elementary step CH3CHCHC* + * → CH2CHCHC* + H* on Co(0001) by harmonic transition-state theory on r²SCAN+rVV10//rev-vdW-DF2 (remark: the same calculation in rev-vdW-DF2 missed its lab check on barriers; its magnetic state may differ from rev-vdW-DF2's) -> lg(k_fwd/s⁻¹) at 200 °C 9.1, lg(k_fwd/s⁻¹) at 300 °C 9.7, lg(k_fwd/s⁻¹) at 400 °C 10.1, base-10 logarithm of the per-site reverse rate constant in s⁻¹ at 300 °C and unit coverages 7.8
bare Cu(111), band of the symmetric Si-C stretch of CH3 bonded to Si (one mode per cell) at the reacting site after the step SiMe3(NMe2) → SiMe3* + NMe2*, 0.9 nm² cell by r²SCAN+rVV10 (remark: such values missed their lab check in r2SCAN+rVV10; the product may have lower forms) -> harm. freq. 609 cm⁻¹, ω_harm (D in place of H) 554 cm⁻¹
Ta(CH3O)4N(a) → Ta(CH3O)4(a) + N(a) step on an ε-TaN(10-11) slab terminated by N by rev-vdW-DF2 (remark: the saddle has no imaginary mode on a rigid slab; the barrier may be too low, as DFT didn't follow the whole path) -> Ta-N separation at the saddle point for the dissociating bond 3.18 Å, net Bader charge of the adsorbate at the transition state -1.29 e, zero-point energy correction to the forward activation energy 0.00 eV
amorphous In-Ga oxide (In:Ga = 2:1), O atom (bonded to 3 In and 1 Ga; 3.41 Å from the defect) at an O vacancy (charge +2; the missing O was bonded to 4 In; nearest metals In at 2.3 Å, In at 2.3 Å, In at 2.5 Å, In at 2.7 Å and Ga at 3.8 Å) by r2SCAN (remark: such values missed their lab check; a learned potential made the glass) -> ¹⁷O quadrupole coupling C_Q (eQV_zz/h) -1.58 MHz, asymmetry ηQ of the quadrupole coupling tensor 0.59
hexagonal La2O3 in P-3m1, antimony dopant on a lanthanum site, charge +1, spin 1/2, about C3v symmetry, nucleus: Sb with 4 O at 1.99 Å, part of the defect and with the most spin by PBEsol on HSE06 geometries (remark: this charge is never the stable one) -> CQ(¹²¹Sb) 100 MHz, spin-up minus spin-down electron count in the atom's Voronoi cell 0.332 electrons
bare GaN(10-10), O atom (bonded to O, and to N of the surface) of intact adsorbed O2, coverage 1.01 per nm² by r²SCAN on r²SCAN+rVV10 geometries -> Bader atomic charge q(O) in the electronic ground state -0.26 e
Ga1 In1 O4 Zn1 in P2/m, hafnium–vacancy defect pair (Hf_In–V_In), Ga and Zn ordered in rows, charge -1, spin 1/2, on the In site with 6 O at a mean 2.19 Å and the In site with 6 O at a mean 2.19 Å, about C1 symmetry, nucleus: In with 6 O at 2.11 to 2.26 Å, 3.99 Å from the atom with the most spin by DD-PBE0 on HSE06 geometries -> spin-up minus spin-down electron count in the atom's Voronoi cell 0.000 electrons
Hf1 O4 Si1 in I41/amd, manganese in an interstitial position, using elemental reference phases for the atomic chemical potentials by rev-vdW-DF2 with HSE06 band edges (remark: a lower state may be missing; not checked against measurements) -> formation energy ΔEf with the Fermi level at the center of the bandgap 3.99 eV, preferred defect charge q with the electron chemical potential at mid-gap 2 e
InAlP2 (P-4m2) containing 1.4×10²¹ C atoms/cm³ in place of 12.5% of the In atoms, ordered alloy, neutral dopants (periodic supercell), pristine r2SCAN lattice, site symmetry Cs, spin-orbit coupling excluded by LAK on r²SCAN geometries (remark: not checked against measurements; another form is close in energy, and other methods may prefer it) -> shift on doping of the fourth-lowest level into which the valence band edge splits (majority spin) 0.452 eV, spectral weight of the fourth-lowest level into which the valence band edge splits (majority spin) 21 %
amorphous 1:4:1 indium-gallium-zinc oxide, O atom (neighbours Ga at 1.90 Å (which has 4 O), Zn at 1.99 Å (3 O), Zn at 2.12 Å (4 O), Ga at 2.34 Å (4 O); 2.42 Å from the defect) at an O vacancy (charge +1; the missing O was bonded to 2 Ga and 1 Zn; nearest metals Ga at 1.7 Å, Zn at 1.7 Å, Ga at 2.9 Å, Ga at 3.1 Å and Ga at 3.3 Å) by r2SCAN (remark: a learned potential made the glass; this form is never the stable one in HSE06) -> s-like net spin within the atom's PAW radius 0.017 electrons, on-site p spin magnetisation within the PAW radius 0.115 electrons
interstitial H near the interfaces of Hf0.5Zr0.5O2 over SiO2 on Si(001), 1.7 Å into amorphous SiO2 from interface 2 = first SiO2/Hf0.5Zr0.5O2 boundary, +1 state bonded to 1 O, -1 state bonded to 2 Hf by TASK (remark: one site in one model; its depth differs with its charge; the same calculation in HSE06 missed its lab check) -> defect level (+1/-1) above EV of silicon 0.17 eV
the reaction CH3CH2I* → CH2CH2I* + H* on Mo(110) precovered with 5.3 I per nm², 1.12 nm² cell by RPBE//rev-vdW-DF2 (remark: the barrier may be too high, as the path starts above the reactants' lowest state; the clean surface's value is doubtful; the saddle is mainly another motion than the bond's breaking; further bonds break past the saddle) -> ΔEa,app (covered − clean), with gas-phase reference states 1.55 eV
monoclinic HfO2, silicon–vacancy defect pair (Si_Hf–V_O), on O bonded to 3 Hf at 2.08 Å on average, magnetization 1 μB per cell at charge +1 and 0 μB per cell at charge 0, not the lowest-energy form at charge 0 by DD-r²SCAN + one-dimensional multiphonon theory with HSE06 coupling (remark: one charge is never the lowest (negative U); near or past the s-wave limit, so it only shows fast capture; such values missed their lab check badly, and real capture can be far faster) -> electron capture cross section by direct multiphonon emission at room temperature for the defect in charge state +1 2.7e-13 cm²
interstitial B at the coincidence interface of tetragonal MoSi2(110) with N-terminated WC-type TaN(0001), one solute atom per 0.71 nm², matched at 4:9 surface cells, rotated by 0.1°, TaN strained by 2.8% and 2.5% by r2SCAN (remark: not checked against measurements; an idealized interface, with no sites tried inside the TaN; the host has moments that may be an artifact; the fracture surfaces are metastable) -> E_seg^FS, interstitial solute from bulk MoSi2 to the MoSi2 fracture surface (negative = bound) -2.20 eV
Ru(0001)-(2×2)-O (hcp hollow, 1/4 ML), band of the antisymmetric Ru-O stretch of O bonded to Al and three Ru (one mode per cell) at the reacting site after the step AlMe3 → AlMe2* + Me*, 1.0 nm² per periodic cell by rev-vdW-DF2 (remark: such values missed their lab check in r2SCAN+rVV10; the product may have lower forms) -> harm. freq. 319 cm⁻¹
gaseous Ni(iPr-dad)2, iPr-dad: 1,4-diisopropyl-1,4-diazabutadiene by r²SCAN-D4//PBE0-D3(BJ) -> energy of the quintet relative to the broken-symmetry singlet 66.8 kJ/mol